DFT-r2SCAN gives rhombohedral ordered GaAs₀.₄Sb₀.₆ (space group R3m) a cell volume per atom of 26.4 Å^3/atom. DFT-HSE06 gives rhombohedral F6 Ga1 Tl1 (space group R-3) a conduction-band effective mass of 0.55 mₑ. MACE-MPA-0 (machine-learned potential) predicts that V (space group Im-3m) (+2.25% uniaxial strain along [111], other dimensions held) has an elastic strain energy of 3.720 meV atom⁻¹ and a σ (uniaxial, tension positive) of 3.839 GPa. r2SCAN-L predicts that orthorhombic Ga1 In2 N4 Sb1 (space group Amm2) (on the lattice of In2GaAlN4) has a density of states N(E) averaged over approximately E_F ± 0.2 eV of 0.260 states/eV per atom. PET-MAD-S 1.6 (machine-learned potential) predicts that trigonal Pb3 S1 Se2 (space group P-3m1) (-0.75% biaxial strain in the (0001) plane) has a cell volume per atom of 28.4 Å^3/atom. PET-OMat-S (machine-learned potential) predicts that tetragonal Pt4 Te1 (space group P-42₁c) has a formation enthalpy of 0.05 eV per atom. DFT-HSE06 gives orthorhombic Al2 O8 P1 Ta1 (space group Cmmm) (at 6 GPa) a computed min. direct gap of 3.178 eV. DFT-PBEsol gives tetragonal Hf1 Sc2 Zn3 (space group P4/mmm) an incompressibility of 96 GPa. DFT-PBEsol predicts that K2AgRhCl6 (space group Fm-3m) has a formation enthalpy of -1.18 eV per atom. DFT-HSE06 predicts that ZrFeCoGa (space group F-43m) has a computed band gap of 1.08 eV. r2SCAN+D3(BJ) predicts that tetragonal cesium uranate (space group I4/mmm) (+0.75% biaxial strain in the (001) plane) has a computed min. direct gap of 2.056 eV. DFT-PBEsol gives orthorhombic Li1 Nb1 S3 (space group Amm2) a cell volume per atom of 22.7 Å^3/atom. DFT-HSE06 gives monoclinic mercury(II) molybdate (space group P2/c) a computed min. direct gap of 3.299 eV and a median energy of optical transitions of 7.039 eV. SCAN predicts that monoclinic C3 La2 V2 (space group C2/m) (remark: doubtful: it includes the strain energy of another functional's geometry) has a formation enthalpy of -0.44 eV per atom. MS-B86bl predicts that monoclinic Co2 Mn1 Ni6 (space group C2/m) has a computed band gap of 0.00 eV. GFN1-xTB (tight binding) gives monoclinic ordered Ga₀.₇₅Al₀.₁₂₅In₀.₁₂₅As₀.₈₇₅Sb₀.₁₂₅ (space group Cm) (-0.5% uniaxial strain along [001]) an elastic strain energy of 0.149 meV atom⁻¹ and a σ (uniaxial, tension positive) of -0.377 GPa.